DFT-LDA gives a parallel MoS2 bilayer whose stacking order changes from AbA BcB to AbA CaC as one layer slides over the other (bottom-up stacking notation, uppercase anions) (remark: not checked against measurements; the LDA lacks long-range dispersion) an interlayer binding energy of 12.79 meV/Å². DFT-LDA predicts that a parallel WSe2 bilayer whose stacking order changes from AbA BcB to AbA CaC as one layer slides over the other (biaxial strain of -4%, stacking sequence read from the bottom up, capital letters denote anions) (remark: not checked against measurements; the LDA lacks long-range dispersion) has an interlayer binding energy of 12.06 meV/Å².